Formula, System, Functional, EA [eV]
ZnBi2S4, sheet, LDA, 5.33